Calculated properties

| compound | space group | case | functional | calculated Eg (direct) [eV] |
|---|---|---|---|---|
| magnesium cadmium selenide MgCdSe₂ | No. 186 | (101̄0) slab, 11.2 Å thick | HSE06@PBE | 1.994 |